Calculated properties

When a Cl atom (bonded to 2 Zn of the surface) of reacted SiMe3Cl (split into C3H9Si (on O) and Cl (on Zn)) on bare non-crystalline InGaZnO4 (coverage 0.86 per nm²) is calculated with PBEsol ΔSCF on r2SCAN+rVV10 geometries (remark: its lab check passed, but had no case like this; one small patch, and a learned potential made the glass; other products may be lower), the chlorine 2p3/2 ionisation energy referred to the adsorbate-free surface's vacuum level after calibration against a single measured line is 204.64 eV.
When a Cl atom (in ClSi; bonded to Si) of reacted SiCl2 (split into ClSi (on Ni and Si) and Cl (on Si)) on clean NiSi(010) surface (indexed in Pnma with b as the shortest axis) (coverage 0.89 per nm²) is calculated with RPBE ΔSCF on r2SCAN+rVV10 geometries (remark: its lab check passed, but had no case like this; the thin slab distorts; the surface is metastable, as it has a lower form; other products may be lower), the chlorine 2p3/2 electron binding energy below the Fermi level after calibration against a single experimental peak is 198.56 eV.
We ran PBEsol ΔSCF on r2SCAN+rVV10 geometries on a Cl atom (in ClSi; bonded to Si) of reacted SiCl2 (split into ClSi (on Ru) and Cl (on Ru)) on bare Ru(0001) (coverage 0.99 per nm²) (remark: its lab check passed, but had no case like this; other products may be lower) and found that its chlorine 2p3/2 electron binding energy below the Fermi level after calibration against a single experimental peak is 198.87 eV.
We ran r2SCAN ΔSCF on r2SCAN+rVV10 geometries on a Cl atom (bonded to Si of the surface) of reacted TaCl5 (split into Cl3Ta (on Co and Si), Cl (on Si) and Cl (on Co and Si)) on bare CoSi2(111) slab whose topmost trilayer is Si–Co–Si (coverage 0.91 per nm²) (remark: its lab check passed, but had no case like this; other products may be lower) and found that its chlorine 2p3/2 electron binding energy below the Fermi level after calibration against a single experimental peak is 198.36 eV.
When a Cl atom (in Cl4Si2; bonded to Si; one of 4 alike) of the adsorbed product of the step O-Si(SiCl3)Cl2* + H → O-Si(SiCl3)Cl* + HCl (earlier: Si2Cl6 binds at O-H and loses Cl as HCl; SiCl3 = trichlorosilyl) on α-cristobalite SiO2(101) with 4.9 single silanols per nm² (coverage 0.61 per nm²) is calculated with r2SCAN ΔSCF on r2SCAN+rVV10 geometries (remark: its lab check passed, but had no case like this; the product may have lower forms), the chlorine 2p3/2 ionisation energy referred to the adsorbate-free surface's vacuum level after calibration against a single measured line is 205.79 eV.
We ran PBEsol ΔSCF on r2SCAN+rVV10 geometries on a Cl atom (bonded to Ta; accepting an H bond from O; one of 3 alike) of intact adsorbed TaCl5 on amorphous HfO2 with a surface OH density of 6.7 nm⁻² (coverage 0.84 per nm²) (remark: its lab check passed, but had no case like this; one small patch, and a learned potential made the glass; a bond of the surface opens) and found that its chlorine 2p3/2 ionisation energy referred to the adsorbate-free surface's vacuum level after calibration against a single measured line is 202.99 eV.
When a Cl atom (bonded to Hf, and to Rh of the surface; one of 3 alike) of intact adsorbed HfCl4 on clean (111) surface of rhodium (coverage 1.01 per nm²) is calculated with RPBE ΔSCF on r2SCAN+rVV10 geometries (remark: its lab check passed, but had no case like this), the chlorine 2p3/2 electron binding energy below the Fermi level after calibration against a single experimental peak is 198.41 eV.
When a Cl atom (bonded to Si; accepting an H bond from N) of intact adsorbed SiHCl3 on (2×1)-reconstructed Si(100) surface with one Si–NH2 and one Si–H per dimer, all Si–NH2 on the same side of the row (coverage 0.85 per nm²) is calculated with r2SCAN ΔSCF on r2SCAN+rVV10 geometries (remark: its lab check passed, but had no case like this), the chlorine 2p3/2 ionisation energy referred to the adsorbate-free surface's vacuum level after calibration against a single measured line is 202.85 eV.
When a Cl atom (in Cl4Mo; bonded to Mo; one of 2 alike) of the adsorbed product of the step MoCl5 → MoCl4* + Cl* on pristine α-Al2O3(0001) (coverage 0.73 per nm²) is calculated with PBEsol ΔSCF on r2SCAN+rVV10 geometries (remark: its lab check passed, but had no case like this; the product may have lower forms), the chlorine 2p3/2 ionisation energy referred to the adsorbate-free surface's vacuum level after calibration against a single measured line is 203.24 eV.
We ran r2SCAN ΔSCF on r2SCAN+rVV10 geometries on a Cl atom (in Cl2MoO; bonded to Mo, and to 2 W of the surface) of the adsorbed product of the step MoO2Cl2 → MoOCl2* + O* on clean (110) surface of tungsten (coverage 0.88 per nm²) (remark: its lab check passed, but had no case like this; the product may have lower forms) and found that its chlorine 2p3/2 electron binding energy below the Fermi level after calibration against a single experimental peak is 198.97 eV.
When a Cl atom (in Cl4Mo; bonded to Mo, and to 3 Mo of the surface) of reacted MoCl5 (split into Cl4Mo (on Mo and O) and Cl (on Mo)) on Mo(110)-(2×1) with 0.5 ML of O in threefold hollow sites (coverage 0.89 per nm²) is calculated with PBEsol ΔSCF on r2SCAN+rVV10 geometries (remark: its lab check passed, but had no case like this; other products may be lower), the chlorine 2p3/2 electron binding energy below the Fermi level after calibration against a single experimental peak is 199.17 eV.
When a Cl atom (in Cl2H2NZr; bonded to Zr; accepting an H bond from N; Cl-Zr 2.52 Å) of the adsorbed product of the step N-ZrCl3* + NH3 → N-ZrCl2(NH2)* + HCl (earlier: ZrCl4 binds at N-H and loses Cl as HCl) on β-Si3N4 (0001) facet functionalized with NH2 at 6.0/nm² and NH at 6.0/nm² (coverage 0.67 per nm²) is calculated with PBEsol ΔSCF on r2SCAN+rVV10 geometries (remark: its lab check passed, but had no case like this; the product may have lower forms), the chlorine 2p3/2 ionisation energy referred to the adsorbate-free surface's vacuum level after calibration against a single measured line is 201.95 eV.
We ran PBEsol ΔSCF on r2SCAN+rVV10 geometries on a Cl atom (in Cl4Ta; bonded to Ta, and to Ir of the surface; Cl-Ta 2.56 Å, Cl-surface Ir 2.40 Å; one of 2 alike) of reacted TaCl5 (split into Cl4Ta (on Ir and O) and Cl (on Ir)) on Ir(111)-(2×2) with 0.25 ML of O in fcc sites (coverage 0.98 per nm²) (remark: its lab check passed, but had no case like this; other products may be lower) and found that its chlorine 2p3/2 electron binding energy below the Fermi level after calibration against a single experimental peak is 198.17 eV.
We ran r2SCAN ΔSCF on r2SCAN+rVV10 geometries on a Cl atom (bonded to 3 Co of the surface; one of 2 alike) of reacted MoOCl4 (split into Cl2MoO (on Co) and 2 × Cl (on Co)) on clean (0001) surface of cobalt (coverage 1.19 per nm²) (remark: its lab check passed, but had no case like this; other products may be lower) and found that its chlorine 2p3/2 electron binding energy below the Fermi level after calibration against a single experimental peak is 198.59 eV.
We ran r2SCAN ΔSCF on r2SCAN+rVV10 geometries on a Cl atom (bonded to 2 In of the surface) of the adsorbed product of the step HfCl4 → HfCl3* + Cl* on bare bixbyite In2O3(111) (coverage 0.56 per nm²) (remark: its lab check passed, but had no case like this; the product may have lower forms) and found that its chlorine 2p3/2 ionisation energy referred to the adsorbate-free surface's vacuum level after calibration against a single measured line is 203.54 eV.
We ran r2SCAN ΔSCF on r2SCAN+rVV10 geometries on a Cl atom (in CH3Cl2Si; bonded to Si; one of 2 alike) of reacted SiMeCl3 (split into CH3Cl2Si (on Ni) and Cl (on Al and Ni)) on bare NiAl(110) (coverage 1.08 per nm²) (remark: its lab check passed, but had no case like this; other products may be lower) and found that its chlorine 2p3/2 electron binding energy below the Fermi level after calibration against a single experimental peak is 199.17 eV.
We ran r2SCAN ΔSCF on r2SCAN+rVV10 geometries on a Cl atom (bonded to Si of the surface) of reacted MoO2Cl2 (split into ClMoO2 (on Ge and Si) and Cl (on Si)) on adsorbate-free (100) surface of Si0.5Ge0.5 with p(2×2)-ordered tilted dimers (coverage 0.82 per nm²) (remark: its lab check passed, but had no case like this; one random arrangement of the alloy; other products may be lower) and found that its chlorine 2p3/2 ionisation energy referred to the adsorbate-free surface's vacuum level after calibration against a single measured line is 203.58 eV.
When a Cl atom (bonded to Hf, and to Al of the surface; one of 2 alike) of intact adsorbed HfCl4 on F-covered AlN(0001) (3 F per 4 topmost Al) (coverage 1.00 per nm²) is calculated with PBEsol ΔSCF on r2SCAN+rVV10 geometries (remark: its lab check passed, but had no case like this; the slab has an unscreened polarization field; the slab's own field lowers the top's lines by roughly 0.55 eV against the substrate's; a bond of the surface opens), the chlorine 2p3/2 ionisation energy referred to the adsorbate-free surface's vacuum level after calibration against a single measured line is 205.62 eV.
We ran r2SCAN ΔSCF on r2SCAN+rVV10 geometries on a Cl atom (bonded to Ti of the surface) of adsorbed atomic Cl on clean TiN(100) surface (coverage 0.86 per nm²) (remark: its lab check passed, but had no case like this) and found that its chlorine 2p3/2 electron binding energy below the Fermi level after calibration against a single experimental peak is 198.13 eV.